{"formula": "triclinic CuTeCl", "sg": "P1, no. 1", "xc": "r²SCAN", "ΔE_f [eV atom⁻¹]": -0.39}
{"formula": "rhombohedral DyLuS3", "sg": "R32, no. 155", "xc": "r2SCAN+rVV10", "ΔE_f [eV atom⁻¹]": -2.37}
{"formula": "Na5MnS4", "sg": "P-42m", "xc": "r²SCAN", "ΔE_f [eV atom⁻¹]": -0.99}
{"formula": "melanothallite (Cu2OCl2)", "lab value": "formation enthalpy = -384.65 kJ/mol (298 K)", "xc": "r²SCAN", "ΔE_f [eV atom⁻¹]": -0.76}
{"formula": "monoclinic Cu2Mg5F12", "sg": "C2/m, no. 12", "xc": "r2SCAN+rVV10", "ΔE_f [eV atom⁻¹]": -3.30}
{"formula": "hexagonal Ba3Hf2ZrO9", "sg": "P63/mmc, no. 194", "xc": "HSE", "ΔE_f [eV atom⁻¹]": -3.38}
{"formula": "monoclinic Rb3BiO4", "sg": "P2/c, no. 13", "xc": "GGA-PBE", "ΔE_f [eV atom⁻¹]": -1.20}
{"formula": "rhombohedral Na2InSbS4", "sg": "R-3m, no. 166", "xc": "r²SCAN", "ΔE_f [eV atom⁻¹]": -0.92}
{"formula": "orthorhombic K2NaInAs2", "sg": "Ibam, no. 72", "xc": "r2SCAN+rVV10", "ΔE_f [eV atom⁻¹]": -0.65}
{"formula": "tetragonal Tl2GeTe5", "sg": "I4/mcm, no. 140", "xc": "GGA-PBE", "ΔE_f [eV atom⁻¹]": -0.14}
{"formula": "rhombohedral CoTi3S6", "sg": "R-3, no. 148", "xc": "r²SCAN", "ΔE_f [eV atom⁻¹]": -1.41}
{"formula": "tetragonal BeAl2S4", "sg": "I-42m, no. 121", "xc": "r²SCAN", "ΔE_f [eV atom⁻¹]": -1.25}
{"formula": "CsAgFeF6", "sg": "P41", "xc": "r2SCAN+rVV10", "ΔE_f [eV atom⁻¹]": -2.35}
{"formula": "trigonal ordered Rb0.5Na0.5ZnP", "sg": "P-3m1, no. 164", "xc": "LAK", "ΔE_f [eV atom⁻¹]": -0.59}
{"formula": "Pt2In", "sg": "P63/mmc", "xc": "GGA-PBE", "ΔE_f [eV atom⁻¹]": -0.33}
{"formula": "monoclinic Na2FeIO6", "sg": "P21/c, no. 14", "xc": "HSE", "ΔE_f [eV atom⁻¹]": -1.12}